DFT results

r²SCAN predicts that BaRh₄As₂ (P4₂/mnm, tetragonal) has an electron occupation of the 5p subshell per barium atom of 5.9, an occupied Ba 5p band center relative to the Fermi level of -12.92 eV, an electron occupation of the 4d subshell per rhodium atom of 8.3, an occupied Rh 4d band center relative to the Fermi level of -2.53 eV, an electron occupation of the 4s subshell per arsenic atom of 1.6 and an occupied As 4s band center relative to the Fermi level of -11.89 eV.

r²SCAN+rVV10 predicts that Sr₄Rh (Cmmm, orthorhombic) has an average Sr Bader charge of 0.66 e and an average Rh Bader charge of -2.65 e.

r²SCAN+rVV10 shifted to the HSE06 gap predicts that Na2ZrTeSe2 (C2/m) has a static index of refraction (electronic only) of 2.71, an optical permittivity ε_opt of 7.34, a refractive index at 589 nm of 3.50, a birefringence in the long-wavelength limit of 0.228, a birefringence Δn at 589 nm of 0.521 and a direct absorption edge (α = 1 μm⁻¹) of 2.08 eV.

r²SCAN predicts that BaPdCuSb2 (P4/nmm) has an intensity reflection coefficient at 450 nm of 39 %, an intensity reflection coefficient at 550 nm of 31 %, an intensity reflection coefficient at 633 nm of 31 % and an intensity reflection coefficient at 650 nm of 33 %.

r²SCAN predicts that Mg₂PdSi₂ (C2/m, monoclinic) has a 11 component of the elastic stiffness tensor in Voigt notation of 148 GPa, a 12 component of the elastic stiffness tensor in Voigt notation of 57.8 GPa, a 13 component of the elastic stiffness tensor in Voigt notation of 85.3 GPa, a 22 component of the elastic stiffness tensor in Voigt notation of 167 GPa, a 23 component of the elastic stiffness tensor in Voigt notation of 59.8 GPa and a 33 component of the elastic stiffness tensor in Voigt notation of 128 GPa.

r²SCAN+rVV10 gives C₁₆H₃₂CoN₆O₁₄ (P1̄, triclinic) an average N Bader charge of -0.54 e, an average H Bader charge of 0.43 e, an average Co Bader charge of 1.44 e, an average C Bader charge of 0.36 e and an average O Bader charge of -1.27 e.

r²SCAN+rVV10 predicts that ZnIn₂F₄ (P2₁/m, monoclinic) has an average Zn Bader charge of 1.44 e, an average In Bader charge of 0.89 e and an average F Bader charge of -0.81 e.

r²SCAN predicts that K₂ScAlO₄ (I4̄, tetragonal) has a mean atomic volume of 16.0 A^3/atom.